DFT results

With MACE-MPA-0+D3(BJ) (machine-learned potential), we obtain for ZrSe2O6 in P-3m1 a formation enthalpy of -1.8 eV/atom. As measured, ZrSe2O6 (phase not stated) has a formation enthalpy of -1609.5 kJ/mol (298.15 K, HF solution calorimetry).

With rev-vdW-DF2, we obtain for triclinic C9 F5 N1 in P-1, triclinic (remark: doubtful: it includes the strain energy of another functional's geometry) a formation enthalpy of -0.2 eV/atom.

Calculations on trigonal Hf1 Te6 V1 W1 in P3m1, trigonal with DFT-LDA (remark: doubtful: it includes the strain energy of another functional's geometry) yield a formation enthalpy of -0.3 eV/atom.

With BEEF-vdW, we obtain for tetragonal Fe2 Mo3 in P4/mmm, tetragonal (remark: doubtful: it includes the strain energy of another functional's geometry) a formation enthalpy of 0.2 eV/atom.

With PET-MAD-S 1.6 (machine-learned potential), we obtain for cubic F6 In2 Sn1 in Fm-3m, cubic a formation enthalpy of -2.3 eV/atom.

With SevenNet-l3i5 (machine-learned potential), we obtain for PdNi2Ag2In in P3m1 a formation enthalpy of 0.0 eV/atom.

Calculations on ZrSnSi6C4Ge4 in Amm2 with DFT-LDA (remark: doubtful: it includes the strain energy of another functional's geometry) yield a formation enthalpy of 0.2 eV/atom.

With HSE06 hybrid DFT, we obtain for Au8Zn3 in C2/m a formation enthalpy of -0.2 eV/atom.